[HSE06] V_O near the SiO2/Si(111) interface, 0.6 Å from interface 1 in a-SiO2, coordinated by 2 Si (remark: one site in one model): net spin magnetic moment in charge state 0 = 0.00 μ_B, smallest Si-Si interatomic distance across the vacant site (charge state 0) = 2.57 Å
[HSE06] Si dangling bond (backed by three C) with added SH near the interface of SiO2 on the polar faces of 4H-SiC (model 3), 0.7 Å into the 4H-SiC from its (0001) silicon-face interface with SiO2 (interface 1) (remark: one site in one model; its depth differs with its charge): net spin magnetic moment in charge state -1 = 1 μ_B, maximum Hirshfeld spin moment on a single atom (Si), charge state -1 = 0.39 μ_B
[HSE06] an O vacancy with added S near the interface of amorphous HfO2 on amorphous SiO2, 0.3 Å into the amorphous HfO2 from interface 1 (remark: one site in one model; the passivant doesn't stay bonded at the defect): net spin magnetic moment in charge state +6 = 0.00 μ_B, length of the shortest bond formed by the S atom, with O, charge state +6 = 1.423 Å, IAO charge of the S atom, charge state +6 = 1.64 e
[RPBE-D3(0) on r2SCAN+rVV10 geometries] one Br atom on free-standing monolayer h-BN, four-atom hole around one B (that B and its three neighbours removed), at the point of landing: total magnetization = 1 μ_B
[HSE06] oxygen-vacancy–hydrogen complex near the interface of an amorphous La2O3 film on amorphous SiO2, 6.0 Å from interface 1 on the amorphous SiO2 side (remark: one site in one model): net spin magnetic moment in charge state -1 = 0.00 μ_B, length of the shortest bond formed by the H atom, with Si, charge state -1 = 1.459 Å, IAO charge of the H atom, charge state -1 = -0.16 e
[HSE06] regular Hf atom (as a self-trapping site) near the interface of HfO2/nitrided SiO2 on Si(001), 0.5 Å into amorphous SiO2 from interface 3 (second SiO2/HfO2 interface), site bonded to 2 N and 3 O (remark: one site in one model): net spin magnetic moment in charge state 0 = 0.00 μ_B
[HSE06] interstitial O in the near-interface region of the Al2O3/As-terminated In0.5Ga0.5As(001) system, 0.4 Å into the In0.5Ga0.5As from interface 1, the upper As-terminated (001) face of In0.5Ga0.5As against Al2O3, bonded to 3 Al at charge 0, bonded to 3 Al at charge -2 (remark: one site in one model; the defect moves or rebonds away from this site; its depth differs with its charge): net spin magnetic moment in charge state -2 = 0.00 μ_B, length of the shortest bond formed by the O atom, with Al, charge state -2 = 1.729 Å, IAO charge of the O atom, charge state -2 = -0.91 e
[HSE06] threefold-coordinated N with a dangling bond (bonded to two Si and one Ga) near Si3N4/Al0.25Ga0.75N interfaces on polar Al0.25Ga0.75N faces, a-Si3N4, 1.3 Å from interface 1 on metal-polar Al0.25Ga0.75N(0001) (remark: one site in one model; the carrier is trapped on other atoms nearby): net spin magnetic moment in charge state 0 = 1 μ_B, length of the shortest bond formed by the N atom, with Si, charge state 0 = 1.742 Å, IAO charge of the N atom, charge state 0 = -1.00 e, maximum Hirshfeld spin moment on a single atom (N), charge state 0 = 0.68 μ_B
[HSE06] interstitial H near the pseudomorphic Al0.5Ga0.5N/GaN(0001) interface, 0.1 Å into the Al0.5Ga0.5N from interface 2, the N face, (000-1), of GaN against Al0.5Ga0.5N, bonded to 1 Ga + 1 N at charge +1, bonded to 2 Al + 1 Ga at charge -1 (remark: one site in one model): net spin magnetic moment in charge state -1 = 0.00 μ_B, length of the shortest bond formed by the H atom, with Al, charge state -1 = 1.771 Å, IAO charge of the H atom, charge state -1 = -0.29 e
[HSE06] N at the O site near the Al0.25Ga0.75N(0001) interface with Al2O3 on top, depth 1.7 Å in a-Al2O3 from interface 2 with the N face (000-1) of Al0.25Ga0.75N, site with 3 Al neighbours (remark: one site in one model; the defect moves or rebonds away from this site): net spin magnetic moment in charge state -1 = 0.00 μ_B, length of the shortest bond formed by the N atom, with H, charge state -1 = 1.026 Å, IAO charge of the N atom, charge state -1 = -1.00 e
[HSE06] a Ga vacancy near the interface of Al2SiO5 on GaN(0001), 0.8 Å into the GaN from interface 1, the Ga face, (0001), of GaN against Al2SiO5, at a site bonded to 3 N + 1 O (remark: one site in one model): net spin magnetic moment in charge state -1 = 2 μ_B, shortest O-N distance across the vacancy in charge state -1 = 3.14 Å, maximum Hirshfeld spin moment on a single atom (N), charge state -1 = 0.77 μ_B
[HSE06] N on O's site with added H near the interface of amorphous Al2O3 on amorphous InGaZnO4, 2.7 Å into the amorphous Al2O3 from interface 1 (remark: one site in one model; the passivant doesn't stay bonded at the defect; its depth differs with its charge): net spin magnetic moment in charge state +4 = 0.00 μ_B